perovskite SrTiO$_3$:Ca,Hf (6 Ca_Sr + 6 Hf_Ti per 8 f.u.), single quasirandom supercell with P1 symmetry at zero stress, pseudocubic axes a, b, c from shortest to longest / PBEsol on r²SCAN+rVV10 geometries (remark: not checked against measurements) / average Born effective charge of O along the a axis: -2.75 e / avg. O Born effective charge (BEC, bb component): -2.77 e / mean Z*$_{cc}$(O): -2.71 e
perovskite CaTiO$_3$:Bi,Sc (1 Bi_Ca + 1 Sc_Ti per 8 f.u.), single quasirandom supercell with P1 symmetry at zero stress, pseudocubic axes a, b, c from shortest to longest / PBEsol on r²SCAN+rVV10 geometries (remark: not checked against measurements) / average Born effective charge of O along the a axis: -3.01 e / avg. O Born effective charge (BEC, bb component): -3.01 e / mean Z*$_{cc}$(O): -3.02 e
superlattice of alternating (100) layers of anatase TiO$_2$ and ZrO$_2$, period of 2 and 2 cation planes, zero-stress cell, symmetry P2/c, ideal anatase frame / PBEsol on r²SCAN+rVV10 geometries (remark: not checked against measurements) / average Born effective charge of O along the a axis: -3.01 e / avg. O Born effective charge (BEC, bb component): -2.85 e / mean Z*$_{cc}$(O): -2.65 e
perovskite BaTiO$_3$:La,Ga (1 La_Ba + 1 Ga_Ti per 8 f.u.), single SQS, zero stress, space group R3m, pseudocubic axes a ≤ b ≤ c / PBEsol on r²SCAN+rVV10 geometries (remark: not checked against measurements) / average Born effective charge of O along the a axis: -3.03 e / avg. O Born effective charge (BEC, bb component): -3.03 e / mean Z*$_{cc}$(O): -3.03 e
perovskite BaTiO$_3$:La,Al (4 La_Ba + 4 Al_Ti per 8 f.u.), one SQS supercell, zero stress, Cc symmetry, a$_{pc}$ ≤ b$_{pc}$ ≤ c$_{pc}$ / PBEsol on r²SCAN+rVV10 geometries (remark: not checked against measurements) / average Born effective charge of O along the a axis: -2.81 e / avg. O Born effective charge (BEC, bb component): -2.81 e / mean Z*$_{cc}$(O): -2.82 e
perovskite BaTiO$_3$:Sr,Zr (6 Sr_Ba + 6 Zr_Ti per 8 f.u.), one SQS supercell, zero stress, Cc symmetry, a$_{pc}$ ≤ b$_{pc}$ ≤ c$_{pc}$ / PBEsol on r²SCAN+rVV10 geometries (remark: not checked against measurements) / average Born effective charge of O along the a axis: -2.91 e / avg. O Born effective charge (BEC, bb component): -2.91 e / mean Z*$_{cc}$(O): -2.81 e
B1 MgO with 1 substitutional Zn on the Mg sublattice per 16-formula-unit supercell, pseudocubic axes with a ≤ b ≤ c, stress-free Im-3m structure / PBEsol on r²SCAN+rVV10 geometries (remark: not checked against measurements) / average Born effective charge of O along the a axis: -1.99 e / avg. O Born effective charge (BEC, bb component): -1.99 e / mean Z*$_{cc}$(O): -1.99 e
Ba$_5$Hf$_4$O$_{13}$ (Ruddlesden-Popper), unstressed I4/mmm phase, ideal Ruddlesden-Popper setting with a ≤ b / PBEsol on r²SCAN+rVV10 geometries (remark: not checked against measurements) / average Born effective charge of O along the a axis: -2.82 e / avg. O Born effective charge (BEC, bb component): -2.82 e / mean Z*$_{cc}$(O): -2.82 e